Simulation summary

Within r2SCAN+rVV10, CsKAs [R-3m, No. 166] is found to have an atomic volume of 37.2 Å^3/atom.
KYCd2Te4 [P-3m1] was studied in r2SCAN+rVV10, where its G equals 14 GPa and its tensile modulus equals 36 GPa.
AlGeSe [R-3m] was studied in a photodiode's simulation (drift-diffusion, with HSE06's gap and carriers and r2SCAN+rVV10's spectrum), where its product of 3 dB bandwidth and QE equals 0.00 GHz and its quantum efficiency under 940 nm illumination equals 0.00 %.
a MnSnN2(100) slab [Pna21, No. 33] was studied in r²SCAN, where its surface energy per unit area equals 1.14 J/m².
Sc2Hf5N8 [I4/mmm] was studied in r²SCAN, where its density equals 10.00 g/cm3, its formation energy with respect to competing phases equals 48 meV per atom, its crystal binding energy relative to isolated atoms equals 7.16 eV/atom and its DOS(E_F) equals 0.13 per eV per atom.
Within AMSET without the carriers' screening of phonons (r2SCAN's bands fitted to HSE06's, with spin-orbit coupling), Ba3Bi2 [Pnma] (temperature: 300, bands: hse06, carriers: holes, doping: 19) is found to have a hole mobility at 300 K (AMSET) of 47 cm²/Vs, an AMSET hole mobility along the second-best axis at 300 K of 23 cm²/Vs, a fraction of hole scattering due to polar phonons in the pure crystal at 300 K of 98 %, an inverse hole lifetime due to polar phonons in the impurity-free crystal at 300 K of 87.3 per ps, an AMSET-calculated mobility at 300 K for a hole concentration of 10¹⁹ cm⁻³ of 38 cm²/Vs and an electrical conductivity σ computed with AMSET for 10¹⁹ cm⁻³ hole doping at 300 K of 61 S/cm.
Within HSE06, Ge4Se3S [R3m] is found to have a calculated direct band gap of 0.45 eV.
Within r²SCAN, the (01-12) surface of Ir3Si2 [R-3c] is found to have a surface energy per unit area of 1.71 J/m².
Within r2SCAN+rVV10, SrPt [P63/mmc, No. 194] is found to have a G of 27 GPa and a tensile modulus of 71 GPa.
Sb3O3(BO3) [P21, No. 4] was studied in r2SCAN+rVV10, where its density equals 4.91 g/cm3, its formation energy with respect to competing phases equals 70 meV per atom and its crystal binding energy relative to isolated atoms equals 4.85 eV/atom.
Ru6Ag5Zn2Al2Ge3 [P4/mmm] was studied in PBEsol, where its square-wire resistivity ρ (w = 8 nm, T = 300 K) equals 20.5 μΩ·cm.
Y3InS2 [P63/mmc, No. 194] was studied in r²SCAN, where its r2SCAN resistivity of a square wire of width 8 nm at 300 K equals 114.5 μΩ·cm.
TiVC2 [Pmmn, No. 59] was studied in PBEsol, where its electron-phonon-coupling-weighted log-average phonon energy equals 36.7 meV, its intrinsic London penetration depth equals 51 nm, its ξ_clean equals 57 nm, its superconducting gap variation over the Fermi surface equals 64 % and its product λ⟨ω²⟩ of EPC constant and mean square phonon frequency equals 1391 meV².
ScSb [F-43m, No. 216] was studied in HSE06+D3, where its ε_∞ equals 7.83, its frequency of the softest optical mode at the Brillouin-zone center equals 230 cm⁻¹ and its highest zone-centre phonon wavenumber with the longitudinal-optical (LO) correction equals 270 cm⁻¹.
TiNbRu2 [P4/mmm, No. 123] was studied in PBEsol, where its G equals 89 GPa and its tensile modulus equals 238 GPa.
RbSc5Te8 [C2/m] (temperature: 300) was studied in Boltzmann equation in r2SCAN, where its mean phonon thermal conductivity at 300 K calculated with the r2SCAN functional equals 0.62 W/m·K, its lattice thermal conductivity along the least conductive direction at 300 K (BTE, r2SCAN) equals 0.39 W/m·K, its ratio of κ_L in the most conductive direction to that in the least conductive at 300 K (Boltzmann transport, r²SCAN) equals 2.35, its r2SCAN Boltzmann-equation mean phonon linewidth relative to frequency at 300 K equals 6.40 % and its fractional contribution of intermode tunnelling to κ_ph at T = 300 K from the phonon Boltzmann equation in r2SCAN equals 24.00 %.